First-principles data

r2SCAN meta-GGA predicts that the (110) surface of CaBiO2Cl in P21/m (10.2 Å film) has a surface energy of 0.51 J/m2.
DFT-LDA predicts that the tetragonal GaInZn<sub>2</sub>Sr(100) surface in I4mm, tetragonal (film thickness 6.6 Å) (remark: doubtful: it includes the strain energy of another functional's geometry) has a surface energy of 1.18 J/m2.
PET-OMat-S (machine-learned potential) predicts that the orthorhombic CuPd<sub>3</sub>Fe(100) surface in Cmcm, orthorhombic (film thickness 7.8 Å) has a surface energy of 1.63 J/m2.
HSE06 hybrid DFT predicts that the hexagonal Au<sub>4</sub>LaBa(11-20) surface in P6/mmm, hexagonal (film thickness 9.5 Å) (remark: doubtful: it includes the strain energy of another functional's geometry) has a surface energy of 0.77 J/m2.